Pd3Al [P4/mbm] by EAM (force field) (remark: doubtful) -> average volume per atom 15 Å³ per atom
TiNb5 [P-6m2] by HSE06 hybrid DFT -> mean density of states in a window of roughly ±0.4 eV centred on E_F 0.888 states/eV per atom, maximum zone-centre phonon frequency ω_max of the modelled cell 289.9 cm⁻¹
MgPd5As [P4/mmm] by DFT (PBEsol) -> average volume per atom 15 Å³ per atom
In2AlP2N [Cm] by DFT-LDA (remark: doubtful: the gap is so narrow that the bands may be crossed or inverted) -> computed minimum direct band gap 0.118 eV
ZrPd2Ga [P63/mmc] by HSE06 hybrid DFT -> mean density of states in a window of roughly ±0.2 eV centred on E_F 0.493 states/eV per atom
Ca2Sn2SiP [P4mm], in the unit cell of Ca2Sn2AsP by DFT (PBEsol) -> mean density of states in a window of roughly ±0.2 eV centred on E_F 0.399 states/eV per atom, intraband plasma frequency ω_p (isotropic average) 3.598 eV, intraband plasma energy for polarisation parallel to the basal plane 3.997 eV, c-axis Drude plasma frequency 2.622 eV, ρ × λ (directional average) 23.67 10⁻¹⁶ Ω m², basal-plane ρλ 19.45 10⁻¹⁶ Ω m²
Li2Nb2Se3S [P3m1], -1.5% uniaxial strain along [11-20] by PET-OMAD-S+D3(BJ) (machine-learned potential) -> lowest optical-branch frequency at the BZ center (negative for an imaginary mode) 55.86 cm⁻¹
copper(II) molybdate-III, under biaxial strain of -1.5% in the (010) plane by HSE06 hybrid DFT (remark: not the ground state) -> computed bandgap 2.7 eV
ordered Sn0.5Ge0.25Si0.25 [Pmm2], uniaxial strain ∥ [010]: -1.5% by r2SCAN meta-GGA -> mean density of states in a window of roughly ±0.2 eV centred on E_F 0.038 states/eV per atom, E_strain 2.065 meV/atom, tension-positive uniaxial stress -1.507 GPa
Ge6S5Se [C2/m] by HSE06 hybrid DFT (remark: doubtful: the gap is so narrow that the bands may be crossed or inverted) -> computed minimum direct band gap 0.138 eV
Ti4N3 [Cmmm] by MACE-MPA-0 (machine-learned potential) -> lowest optical-branch frequency at the BZ center (negative for an imaginary mode) 187.0 cm⁻¹
Cu3AuSn2 [P-3m1] by r2SCAN meta-GGA -> calculated density 10.48 g/cc, average nearest-neighbor distance 2.707 angstrom, unit-cell parameter a 4.574 angstrom, unit cell dimension c 5.464 angstrom, mean first-shell distance at the Cu site 2.905 angstrom